Crystal, System, Method, Remark, "E_B(Mo 3d5/2) (E_F = 0, calibrated to one experimental line) [eV]", Mo 3d5/2 CLS relative to the substrate component [eV]
"Mo(110)-(2×1)-O (θ = 1/2, 3-fold hollow sites)", "surface Mo atom (bonded to O and 10 Mo, and to O of the adsorbate; 1.1 Å below the adsorbate-free surface's top heavy atom) beside the adsorbed product of the step H2O → OH* + H* (H2O dissociates at a bond to H), adsorbate coverage of 0.89 per nm²", RPBE ΔSCF on r²SCAN+rVV10 geometries, the product may have lower forms, 228.11, 0.22